Fe8 Hf3 W1 (R3m) / DFT-r2SCAN (remark: metallic, and in good metals electrons carry most of the heat) / Pugh's ratio B/G: 1.70 / longitudinal sound velocity vL: 5.15 km/s / transverse wave speed cT: 2.96 km/s / mean acoustic wave velocity: 3.28 km/s / θD: 405 K / minimum lattice thermal conductivity κ_min: 1.1 W/(m K)